formula	space group	case	method	result
hexagonal InGaO3	-	Cr substituting for Ga, substituted fraction x = 1/6	HSE06	total spin moment per cell 3 Bohr magnetons; maximum site-projected spin moment 2.827 Bohr magnetons
Au2AsPO8	P-4, no. 81	-	HSE06	modulus of rigidity (Hill average) 41.97 GPa; E_Hill 101.5 GPa; alloy formation enthalpy from the I-4 parent compounds AuAsO4 and AuPO4 7.295 meV per atom; ν (Hill average) 0.209; polycrystalline P-wave velocity 4.177 km/s; speed of sound (shear waves, polycrystal) 2.534 km/s